crystal	symmetry	case	method	remark	result
W₆Si₃CN₂	P2, no. 3	-	r2SCAN	-	density 13.13 g/cm³; mean distance to the nearest neighbour 2.269 Å; lattice constant a 4.108 Å; lattice constant b 6.146 Å; lattice constant c 6.340 Å; β of the conventional cell 104.3 °
BaFeCoP₂	I4̄m2, no. 119	(100) slab, 3.7 Å film	HSE06	doubtful	work function 3.9 eV
Bi5SbSe3Te6	Cm	-	PET-OMAD-S+D3(BJ) (machine-learned potential)	without LO-TO splitting	top optical phonon 158 cm⁻¹
YPS	Pnma, no. 62	Ti(Y) (site 2 of 2), 1 in 16	r2SCAN	-	lattice constant a 5.341 Å; lattice constant b 5.279 Å; lattice constant c 16.66 Å; mean distance from the doped site to its 9 nearest neighbours 2.813 Å; change in volume per atom -2.228 %
Ba₂SiS₄	P2₁/m, no. 11	V(Ba)× (8-fold site), 28-atom cell, from the pure elements	MACE-MPA-0 (machine-learned potential)	-	defect formation energy 5.7 eV
Hf₂PdNi₃Al₂	P3m1, no. 156	(112̄0) slab, 8.2 Å film	PBEsol	-	work function 4.5 eV
Ag₂GeS₂Se	Cmc2₁, no. 36	(110) slab, 18.0 Å film	HSE06	-	ionization potential 6.3 eV
PdIn	C2/m	(100) surface, 12.2 Å film	PBEsol	-	work function 4.3 eV